Calculated properties

We ran PBEsol on GeSnO4 [Cmmm] and found that its Voigt–Reuss–Hill shear modulus is 105.2 GPa and its aggregate Young's modulus Y (VRH) is 270.5 GPa.